formula, space group, case, method, remark, result
ordered LiBr0.5I0.5, #122, -, DFT-LDA, -, mean electron effective mass 0.36 m_e
A15 Nb3Te, -, "point defect Cd_Nb, 1 in 24", r2SCAN meta-GGA, -, density of states within about 0.4 eV of the Fermi level 0.571 states/eV per atom
delafossite copper(I) aluminate, #166, "point defect Pb_Cu, 11.1% Pb", GGA-PBEsol, "doubtful: the cells may be in different spin or electronic states, so their differences needn't come from the stated change", net spin moment of the cell 0.119 μB; largest spin moment on one atom 0.010 μB
Zr4PdAu (110) surface, #123, 9.3 Å film, r²SCAN+D3(BJ)-ATM, -, density of states within about 0.2 eV of the Fermi level 1.105 states/eV per atom
HfTiV3Mo2, #12, -, HSE06 hybrid DFT, doubtful: the reference from which the result counts may be unsound, energy of mixing from Ti2V3Mo2 and Hf2V3Mo2 in the R-3m structure 11.75 meV/atom
Na2MoCl4F2, #12, -, GGA-PBEsol, -, net magnetic moment 0.22 μB/atom
TaNbCN, #156, "point defect O_N (site 3 of 3), 1 in 12", HSE06 hybrid DFT, -, substitution energy -1.13 eV
Ti2WGe2 (100) surface, #127, 13.2 Å film, BEEF-vdW, doubtful: it includes the strain energy of another functional's geometry, surface energy 2.14 J/m2